With DFT (r2SCAN), we obtain for Co3V2 [I4/mmm] a frequency of the lowest Γ-point optical mode (negative values denote imaginary frequencies) of 108.9 1/cm.